DFT results

When the (11-20) surface of LiSn2As2 (space group R-3m) (8.0 Å film) is calculated with PBEsol, the specific surface energy is 0.6 J m-2. When rhombohedral TaTiC2(11-20) (space group R-3m) (4.6 Å thick) is calculated with PBE (remark: doubtful: it includes the strain energy of another functional's geometry), the specific surface energy is 3.7 J m-2.